## La2RhPtZn4 intermetallic (Amm2), neutral V_Pt, 32 atoms per supercell
PBEsol results
remark: doubtful: it relaxed to a cell whose proportions differ from the given one's by over 8%
average DOS within approximately ±0.4 eV of the Fermi level: 0.516 states/eV per atom